DFT results

Formula  System  Functional  Remark  Energy relative to the bulk rutile (P42/mnm) phase [meV per cation]
a free-standing (010) film of 2 cation layers cut from brookite (Pbca) TiO2  indexed on a 9.2 × 5.4 × 5.1 Å cell, bare  r2SCAN+rVV10  not checked against measurements; the film left that phase as it relaxed, and what it became depends on the search; these methods wrongly put other TiO2 phases below rutile  797.5
bulk α-PbO2-type (Pbcn) SnO2  -  r2SCAN on r2SCAN+rVV10 geometries  not checked against measurements  50.4